Formula; Symmetry; System; Functional; Adsorption energy of F by a learned potential, on a structure that it relaxed and DFT didn't [eV]
BaNb7O9; P4/mmm; (001) surface, slab: large; learned potential, on a structure that it relaxed and DFT didn't; -1.486
CoMnP; Pnma, No. 62; (210) facet, slab: large; learned potential, on a structure that it relaxed and DFT didn't; -0.416
CScTa; Pmmn, No. 59; (001) facet; learned potential, on a structure that it relaxed and DFT didn't; -3.14
Nb5Ga13; Cmmm; (191) surface, slab: large; learned potential, on a structure that it relaxed and DFT didn't; -1.249
C4MoTi4; I4/m, No. 87; (001) facet, slab: large; learned potential, on a structure that it relaxed and DFT didn't; -1.503